| compound | symmetry | method | result |
|---|---|---|---|
| o-phosphorus(V) oxide | - | r2SCAN meta-GGA | frequency of the strongest Raman-active phonon 693 1/cm; area percentage of the strongest Raman peak 37; Raman scattering efficiency of the most intense mode 60 ×10⁻⁹ per cm per sr; Raman scattering efficiency integrated over the whole spectrum 160 ×10⁻⁹ per cm per sr; directionally averaged high-frequency permittivity 2.43 |
| CuAlTeSe | Cc, No. 9 | r2SCAN meta-GGA | highest electromechanical coupling k² in the thickness-shear mode 0.0 %; largest thin-film piezoelectric coefficient e31,f 0.05 C/m²; (e31,f²/ε)_max 0 GPa |